{"formula": "zinc-blende SiGe", "sg": "F-43m", "case": "-1% biaxial strain in the (001) plane", "experiment": "Si0.5Ge0.5 (alloy, amorphous): optical gap = 1.45 eV (film, hydrogenated a-Si,Ge:H, about 50 at.% Ge, glow discharge, Tauc plot)", "xc": "PBE0", "calculated band-gap energy [eV]": 1.63}
{"formula": "Mo3S4Se2", "case": "sheet, -1% biaxial strain in its plane", "xc": "HSE06@PBE", "calculated band-gap energy [eV]": 2.32}
{"formula": "K4CdAsP", "sg": "R3m", "xc": "HSE06@PBE", "calculated band-gap energy [eV]": 1.31}
{"formula": "GeSi7", "sg": "I-42m", "case": "on the lattice of SnSi7", "xc": "GFN1-xTB (tight binding)", "calculated band-gap energy [eV]": 0.35}
{"formula": "MgZnO2", "sg": "P3m1", "case": "P3m1 site ordering, fraction of unlike pairs = 17%", "experiment": "Mg0.5Zn0.5O (alloy): band gap = 4.5 eV (film, metastable solid solution)", "xc": "vdW-DF-C09", "calculated band-gap energy [eV]": 1.57}
{"formula": "MgZn2Te3", "sg": "Imm2", "xc": "HSE06@PBE", "calculated band-gap energy [eV]": 2.44}
{"formula": "TiMo2PtTe8", "sg": "Pmm2", "xc": "rev-vdW-DF2", "calculated band-gap energy [eV]": 0.00}
{"formula": "λ-Ta2O5", "sg": "Pbam", "case": "at 10 GPa", "experiment": "Ta2O5 (phase not stated) at ambient pressure: band gap = 4.0 eV (approximate)", "xc": "HSE06@PBE", "calculated band-gap energy [eV]": 4.14}
{"formula": "tetragonal HfO2", "case": "+2% strain along the [001] axis, no transverse cell relaxation", "experiment": "unstrained HfO2 (phase not stated): band gap = 5.68 eV (approximate value)", "xc": "GW (G₀W₀@PBE)", "calculated band-gap energy [eV]": 6.29}
{"formula": "CdZnS2", "sg": "P3m1", "case": "+2.4% biaxial strain parallel to (10-10), zero out-of-plane strain", "xc": "PBE0@PBE", "calculated band-gap energy [eV]": 2.73}
{"formula": "PtAuSn2", "sg": "P-3m1", "xc": "PW91", "calculated band-gap energy [eV]": 0.00}
{"formula": "Cs2BrI", "sg": "P4/mmm", "xc": "GW (G₀W₀@LDA)", "calculated band-gap energy [eV]": 6.04}
{"formula": "InAlN2", "sg": "P3m1", "case": "+1% uniaxial strain along [0001]", "experiment": "Al0.5In0.5N (alloy, wurtzite, P63mc): optical gap = 2.56 eV (film, sputtered on sapphire, degenerate n-type 10^20-10^21 cm-3, Burstein-Moss shifted)", "xc": "HSE06@PBE", "calculated band-gap energy [eV]": 1.96}
{"formula": "Hf2SnGeO8", "sg": "Immm", "case": "-1.6% isotropic strain within the (001) plane", "xc": "HSE06", "calculated band-gap energy [eV]": 3.75}
{"formula": "high quartz (SiO2)", "experiment": "SiO2 (phase not stated): band gap = 9.0 eV (300 K)", "xc": "PBE", "calculated band-gap energy [eV]": 5.65}
{"formula": "SnSi4C5", "sg": "P3m1", "case": "uniaxial strain ε = +4.5% along [11-20]", "xc": "HSE06@PBE", "calculated band-gap energy [eV]": 1.49}
{"formula": "ZrTiS2Se2", "sg": "P3m1", "case": "-4.5% biaxial strain in the (0001) plane, other dimensions held", "xc": "LDA", "calculated band-gap energy [eV]": 0.00}
{"formula": "MgCdZn8Se10", "sg": "P3m1", "xc": "mBJ", "calculated band-gap energy [eV]": 2.40}
{"formula": "Cd4SSeTe2", "sg": "Pm", "case": "at 0.5 GPa", "xc": "HSE06@PBE", "calculated band-gap energy [eV]": 0.79}
{"formula": "Na5Cl4Br", "sg": "R-3m", "xc": "PBEsol", "calculated band-gap energy [eV]": 4.15}
{"formula": "BaAlSiH", "sg": "P3m1", "case": "+1% biaxial strain parallel to (0001), zero out-of-plane strain", "xc": "PBE", "calculated band-gap energy [eV]": 0.70}
{"formula": "YScAl4N6", "sg": "Cm", "xc": "mBJ", "calculated band-gap energy [eV]": 3.54}
{"formula": "SnGe2SiO8", "sg": "C2", "case": "+3% biaxial strain in the (100) plane", "xc": "PBE", "calculated band-gap energy [eV]": 2.94}
{"formula": "CoRhAsBi", "sg": "P3m1", "xc": "PBE", "calculated band-gap energy [eV]": 0.00}